IrPt (P4/nmm)
functional: PBEsol
cell volume per atom: 14.6 A^3/atom

Hf<sub>3</sub>Fe<sub>2</sub>Ni (P4/mmm)
functional: BLYP
formation energy per atom: -0.38 eV atom⁻¹

CuAgAl<sub>2</sub>O<sub>4</sub> (I-4)
functional: BLYP
mean density of states in a window of roughly ±0.4 eV centred on E<sub>F</sub>: 0.553 states/eV per atom

Cd2Pb2P3Sb (C2), on the lattice of Cd2Sn2P3Sb
functional: r2SCAN
lowest optical phonon frequency at Γ (imaginary shown as negative): 34.39 cm^-1

AuCu<sub>2</sub>SbS<sub>4</sub> (I-42m), +2% uniaxial strain along [001], other dimensions held
functional: PBEsol
remark: without LO-TO splitting
top zone-centre optical mode: 291 cm^-1

Zn4Se3Te (Pmm2)
functional: HSE06
calculated band gap E<sub>g</sub>: 2.02 eV

VMo<sub>2</sub>NbC<sub>4</sub> (Cmmm)
functional: LDA
mean density of states in a window of roughly ±0.2 eV centred on E<sub>F</sub>: 0.527 states/eV per atom

NaGeAs (R3m)
functional: vdW-DF
bulk modulus B<sub>0</sub>: 29 GPa

GaAsSiS (P3m1)
functional: HSE06+D3(BJ)
calculated band gap E<sub>g</sub>: 1.37 eV

CaMgS<sub>2</sub> (R-3m)
functional: PBEsol
remark: without LO-TO splitting
top zone-centre optical mode: 313 cm^-1

Nb<sub>3</sub>Ru<sub>6</sub>InGa<sub>2</sub> (Immm)
functional: r2SCAN
In–neighbour distance averaged over the 8 closest atoms: 2.734 Å

Rb2KAt3 (P-3m1)
functional: r2SCAN
lowest optical phonon frequency at Γ (imaginary shown as negative): 31.51 cm^-1
direction-averaged optical dielectric constant: 2.948
long-wavelength index of refraction (isotropic average): 1.717
birefringence (n<sub>e</sub> − n<sub>o</sub>): 0.001